Calculations on an O atom (bonded to 3 In and 1 Zn; 3.40 Å from the defect) at an O vacancy with one H 4.0 Å away (charge -1; as H on metal; the missing O was bonded to 2 In and 2 Zn; the metals nearest to the vacant site are Ga at 1.6 Å, In at 1.6 Å, Zn at 2.1 Å, Ga at 3.2 Å and Zn at 3.4 Å) in amorphous In-Ga-Zn-O (In:Ga:Zn = 3:1:1) with LAK on r2SCAN geometries (remark: such values missed their lab check; a learned potential made the glass; it may ionize in a larger cell; metals trap two of the electrons, and in HSE06 such forms are almost never as stable as charge +1) yield a ¹⁷O quadrupole coupling constant (C_Q) of -1.67 MHz.